First-principles data

With DFT (r2SCAN), we obtain for MgTi2Sn [P4/mmm, tetragonal] a shortest Mg–Sn distance of 2.95 Å and a distance between nearest titanium atoms of 2.95 Å.
With DFT (r2SCAN), we obtain for Sm3TlC [Pm-3m, cubic] a shortest Sm–C distance of 2.52 Å and a shortest Sm–Tl distance of 3.56 Å.
With DFT (r2SCAN), we obtain for La3Ag3In [C2/m, monoclinic] a shortest Ag–In distance of 2.75 Å, a distance between nearest silver atoms of 2.82 Å and a shortest La–Ag distance of 3.27 Å.
With r2SCAN+rVV10, we obtain for K2Ca2AsP [P4mm] a shortest Ca–P distance of 2.87 Å, a shortest Ca–As distance of 2.93 Å, a shortest K–As distance of 3.25 Å and a shortest K–P distance of 3.26 Å.
Calculations on LaMg2Bi2 [Cmcm] with r2SCAN+rVV10 yield a shortest Mg–Bi distance of 3.07 Å, a distance between nearest bismuth atoms of 3.19 Å and a shortest La–Bi distance of 3.38 Å.
With r2SCAN+U, we obtain for Ca2BeMnO5 [Cmc2_1, orthorhombic] a shortest Be–O distance of 1.56 Å, a shortest Mn–O distance of 1.84 Å and a shortest Ca–O distance of 2.29 Å.
Calculations on Ba4NiRh2Zn [P-6m2, hexagonal] with r2SCAN+rVV10 yield a shortest Ni–Rh distance of 2.51 Å, a shortest Rh–Zn distance of 2.51 Å and a shortest Ba–Rh distance of 3.21 Å.
Calculations on MnPd5Cu6 [Immm, orthorhombic] with DFT (r2SCAN) yield a shortest Pd–Cu distance of 2.57 Å and a shortest Mn–Cu distance of 2.63 Å.